Computed values

## Sn2Ge7Si7 in Pm, Al_Sn (next to 3 Ge and 1 Si), substitution level 1/4
DFT-HSE06 results
ΔE_sub: 0.06 eV

## Cr3Si-type Nb3Rh, Li_Rh, substitution level 1/8
PET-MAD-S 1.6 (machine-learned potential) results
ΔE_sub: 2.51 eV

## Ca3AsP2 in P-62m, Si_As, substitution level 1/6
DFT-PBEsol results
ΔE_sub: 1.72 eV

## Ca2NbPt3Ge4 in C222, In_Ge (site 3 of 3), substitution level 1/12
DFT-HSE06 results
ΔE_sub: 1.39 eV

## beta-GaS in P63/mmc, I substituting for S, 1 in 16
rVV10 results
ΔE_sub: 1.77 eV

## CdSb2 in I4122, Te substituting for Sb, 1 in 16
DFT-PBEsol results
ΔE_sub: 0.03 eV

## B3 zinc monoxide, Br_O, substitution level 1/16
DFT-HSE06 results
remark: doubtful: it includes the strain energy of another functional's geometry
ΔE_sub: 3.30 eV

## La3Fe2Sn7 in P2/m, Ca_La (next to 4 Fe and 10 Sn), substitution level 1/6
DFT-PBEsol results
ΔE_sub: 0.75 eV

## Cu2CdSiS4 in Pmn21, Hf substituting for Cu, 1 in 8
DFT-r2SCAN results
ΔE_sub: 1.71 eV

## c-Zr3N4 in I-43d, Mg substituting for Zr, 1 in 12
PET-OMAD-S+D3(BJ) (machine-learned potential) results
ΔE_sub: 4.06 eV

## Ge7S2Se3Te2 in Cm, Bi_Te (site 2 of 2), substitution level 1/6
PET-OMat-S (machine-learned potential) results
ΔE_sub: 0.95 eV

## ScIrCoGa in F-43m, La_Sc, substitution level 1/8
DFT-HSE06 results
ΔE_sub: 3.10 eV